Cl₄Gd₃LaO₄ [Amm2] by DFT-r2SCAN → net magnetic moment μ 0.58 μ_B/atom
La6CrGe2S14 [P1] by DFT-r2SCAN → net magnetic moment μ 0.00 μ_B/atom